First-principles data

Calculations on Ba$_{14}$SrMg (Amm2, #38) with r²SCAN yield a site moments (Mg) of -0.10 μB.
With r²SCAN, we obtain for Hf$_{4}$In$_{2}$BN (P$\bar{3}$m1, #164) a resistivity times mean free path along worst axis of 43.9 ×10⁻¹⁶ Ω m².